First-principles data

We ran PBEsol on Sn2Ge7Si3 [P3m1] and found that its ΔHf is 0.08 eV/atom.

We ran r2SCAN on Ba2Cu3Se5 [Cmmm] and found that its ΔHf is -0.96 eV/atom.

We ran MS-B86bl on W2NiAl3 [R-3m] and found that its ΔHf is -0.25 eV/atom.

We ran PBEsol on Mn2HgSeTe2 [Cm] (remark: not the ground state) and found that its ΔHf is -0.04 eV/atom.

When NaRb2TeF [P4/mmm] is calculated with PBEsol+D3, the ΔHf is -1.77 eV/atom.

We ran BLYP on Mg4Pt2GaGe [P-6m2] (remark: doubtful: it includes the strain energy of another functional's geometry) and found that its ΔHf is -0.65 eV/atom.

When Li4OCl2 [I4/mmm] is calculated with LDA, the ΔHf is -2.05 eV/atom.

When Ba2Fe2Rh2As3P [C2] is calculated with PBEsol, the ΔHf is -0.79 eV/atom.